First-principles data

## Al-terminated θ-CuAl$_2$(110)/Si/Al$_2$-terminated θ-CuAl$_2$(110) junction with 8.2 Si atoms/nm², bottom layer named first, in-plane close-packed directions parallel
r2SCAN + Landauer transport results
remark: this method missed its lab check on sharp joins of pure metals; an idealized interface
specific resistance: 0.761 fΩ m²
mean electron reflection probability: 40.5 %
Landauer conductance per area: 0.5323 ×10¹⁵ S/m²